compound, space group, case, theory, remark, result
LaZn3Si, I4mm, "(100) surface, 6.2 Å film", HSE, -, theoretical band gap 0.00 eV
triclinic Sn2Pb4S3Se3, P1, "Tl_Pb (site 4 of 4), on 1 of 8 sublattice sites", GGA-PBEsol, doubtful, substitution energy 0.50 eV